Compound & Case & Method & Remark & Result \\
\hline
α-cristobalite SiO2(101) with 4.9 single silanols per nm² & reaction O-AlBr2* + NH3 → O-AlBr(NH2)* + HBr (co-reactant's ligand exchange; following O-H* + AlBr3 → O-AlBr2* + HBr; the grafted Al is bonded to one O and one OH of the surface), 1.63 nm² cell & HSE06-D3(BJ)//r²SCAN+rVV10 with a CCSD(T) cluster correction & not checked against measurements; includes a rearrangement of the surface & energy change on reactant adsorption (adsorbed minus separated) -1.18 eV \\
hydrogen-terminated silicon (110) with one Si-H bond per top-layer atom & etch step (*Si)(*SiH)2Si• + COF2(g) → (*Si)(*SiH)2SiF + COF(g) (the dangling bond taking F from COF2), lateral cell size: 1.25 nm² & rev-vdW-DF2//r²SCAN+rVV10 & not checked against measurements & energy change on adsorption of the intact reactant (negative if bound) -0.19 eV; E_rxn (non-interacting products minus non-interacting reactants) -0.47 eV; energy of reaction from infinitely separated reactants to surface-bound products prior to desorption -0.64 eV; E_des of the gaseous product 0.17 eV \\